YCoRuP2 (space group No. 119) by DFT-r2SCAN => Y-site V_zz -2.31 ×10²¹ V/m², Y quadrupolar asymmetry parameter η_Q 0.00, Co-site V_zz -2.70 ×10²¹ V/m², Co quadrupolar asymmetry parameter η_Q 0.00, magnitude of the Co quadrupole coupling constant 27.4 MHz, highest ν_NQR(Co) 5.88 MHz
Zr2Co3Si5 (space group Ibam) by DFT-r2SCAN => Zr-site V_zz -3.15 ×10²¹ V/m², Zr quadrupolar asymmetry parameter η_Q 0.61, magnitude of the Zr quadrupole coupling constant 13.4 MHz, highest ν_NQR(Zr) 3.78 MHz